Computed values

We ran r2SCAN+U on Gd3CrO6 (R-3) and found that its magnetization M is 0.00 μB per atom.

When MgTa2S6 (C2/m) is calculated with DFT (r2SCAN), the magnetization M is 0.00 μB per atom.

When cubic CsFeO2 is calculated with r2SCAN+U, the magnetization M is 0.00 μB per atom.

We ran r2SCAN+rVV10 on Dy3PbC (Pm-3m) (remark: 4f moments left out) and found that its magnetization M is 0.00 μB per atom.

We ran DFT (r2SCAN) on Mn4CoRhGe4 (Pmm2) and found that its magnetization M is 0.00 μB per atom.

We ran DFT (r2SCAN) on Na2CrMoS4 (P2/m) and found that its magnetization M is 0.00 μB per atom.

We ran r2SCAN+U+rVV10 on Be2MnO3 (Cc) and found that its magnetization M is 0.00 μB per atom.

When BeSiSe3 (P42/mnm) is calculated with r2SCAN+rVV10, the magnetization M is 0.00 μB per atom.

We ran r2SCAN+U on Ba2NiTcO6 (Fm-3m) and found that its magnetization M is 0.30 μB per atom.

When Ba2ZnB6O12 (P-1) is calculated with DFT (r2SCAN), the magnetization M is 0.00 μB per atom.

When LiCa2YO4 (Fmmm) is calculated with DFT (r2SCAN), the magnetization M is 0.00 μB per atom.

We ran DFT (r2SCAN) on CsRb3Te2 (P2_1/m) and found that its magnetization M is 0.00 μB per atom.

When Cs2UBr6 (I4/mmm) is calculated with r2SCAN+rVV10 (remark: the magnetic order is undecided), the magnetization M is 0.00 μB per atom.

We ran r2SCAN+rVV10 on MgIn2Se4 (I-4) and found that its magnetization M is 0.00 μB per atom.

We ran HSE06+D3 on Hg3AsSe4Br (P6_3mc) and found that its magnetization M is 0.00 μB per atom.

When RbMoRe2As3 (Immm) is calculated with r2SCAN+rVV10, the magnetization M is 0.00 μB per atom.